First-principles data

When intermetallic Fe3Sn(0001) surface [P63/mmc, no. 194] (film thickness 8.5 Å) is calculated with DFT-PBE, the magnetic moment per atom is 1.69 Bohr magnetons per atom.

When bismuth on the selenium site (BiSe) in S3 Se1 Sn2 [R-3m, no. 166] (site fraction 1/4) is calculated with r²SCAN+D3(BJ) (remark: doubtful: the moment doesn't fit the electron count, so bands are partly filled on this k-mesh), the net μ_spin per cell is 0.678 μ_B and the largest on-site spin moment is 0.142 μ_B.

We ran DFT (r2SCAN) on As3 Ga5 P2(100) surface [Imm2, no. 44] (film thickness 5.9 Å) and found that its average distance from each atom to its closest neighbor is 2.376 Å, its extent of the slab's atomic coordinates along the surface normal is 4.469 Å and its minimum distance between any two atoms is 2.321 Å.

We ran DFT-PBEsol on a neutral native titanium interstitial (Ti_i) in TiMoC (titanium molybdenum carbide) [P3m1, no. 156] (supercell of 27 atoms) and found that its maximum host-atom displacement is 0.226 Å.

When intermetallic SrCa3Pd4In2 [P1, no. 1] is calculated with DFT (LDA), the formation energy from the elements is -0.75 eV per atom.

We ran DFT-PBEsol on the (100) surface of HfTiSi2 [Pmn21] (9.2 Å film) and found that its average distance from each atom to its closest neighbor is 2.486 Å, its extent of the slab's atomic coordinates along the surface normal is 7.556 Å and its minimum distance between any two atoms is 2.384 Å.

When Mg5CdO6 [C2/m] is calculated with mBJ, the calculated largest energy gap near the Fermi level is 4.753 eV and the calculated HOMO-LUMO energy gap ΔEHL is 4.753 eV.

We ran SevenNet-0 (machine-learned potential) on Al4 Ga1 In2 O12 Sc1 [P1, no. 1] and found that its formation energy from the elements is -2.47 eV per atom.

We ran vdW-DF on intermetallic Pd7Ga3(010) surface [C2/m, no. 12] (film thickness 4.1 Å) and found that its electron work function is 4.65 eV.

When Al2ScGaN4 (aluminum scandium gallium nitride) [Cm, no. 8] is calculated with MACE-MPA-0 (machine-learned potential), the formation energy from the elements is -1.06 eV per atom.

When Sc2GaAl3N6 (scandium gallium aluminum nitride) [C2/m, no. 12] is calculated with PBE0, the calculated band gap Eg is 3.75 eV.

We ran SevenNet-0 (machine-learned potential) on the (010) surface of Ni2GeSi [Pmn21] (5.4 Å film) and found that its specific surface energy is 1.30 J m-2.

We ran DFT-PBE on the (010) surface of Ta2O5 [Cmmm] (6.6 Å film) and found that its ionization potential is 5.61 eV.

When Ge1 Te1 Zr1 [P4/nmm, no. 129] is calculated with hybrid DFT (HSE06), the calculated HOMO-LUMO energy gap ΔEHL is 0.059 eV.

When LiNbO3-type LiTaO3(11-20) surface (film thickness 5.1 Å) is calculated with rVV10, the ionization potential is 6.46 eV.

When HfZrC2 [R-3m] is calculated with r²SCAN+SOC (remark: doubtful), the density of states N(E) averaged over approximately EF ± 0.4 eV is 0.119 states/eV per atom.

We ran DFT (r2SCAN) on a (010)-oriented surface of PtPdSi2 (platinum palladium silicide) [Pmc21, no. 26] (film thickness 18.0 Å) and found that its specific surface energy is 2.12 J m-2.

We ran PET-MAD-S 1.6 (machine-learned potential) on Ru2GeSi [P21] and found that its cell volume per atom is 13.8 A^3/atom.

We ran MACE-MPA-0 (machine-learned potential) on a neutral native oxygen interstitial (O_i) in Ag2O (silver oxide) [P42/nnm, no. 134] (in-plane strain: +1.5% biaxial, plane: (001), cell size: 24 atoms, μ_Ag at the Ag-rich limit) and found that its defect formation energy is 1.21 eV.

When the (010) surface of InAlB2Sb4 [Cm] (6.1 Å film) is calculated with PET-OMat-S (machine-learned potential), the specific surface energy is 0.21 J m-2.

When MgCd2C3N6 [C2/m] is calculated with DFT-PBEsol, the mean high-frequency relative permittivity is 4.231 and the orientationally averaged refractive index in the long-wavelength limit is 2.057.

We ran optB86b-vdW on Pt2Co3Ni3 [C2/m] (remark: doubtful) and found that its magnetic moment per atom is 0.98 Bohr magnetons per atom.

When a (11-20)-oriented surface of PbSnSb2 (lead tin antimonide) [P-6m2, no. 187] (film thickness 5.1 Å) is calculated with DFT (LDA), the average distance from each atom to its closest neighbor is 2.922 Å, the extent of the slab's atomic coordinates along the surface normal is 2.878 Å and the minimum distance between any two atoms is 2.878 Å.

We ran DFT-PBE on intermetallic Co2PdNi(110) surface [Pmmm, no. 47] (film thickness 8.3 Å) (remark: doubtful: it includes the strain energy of another functional's geometry) and found that its specific surface energy is 1.87 J m-2.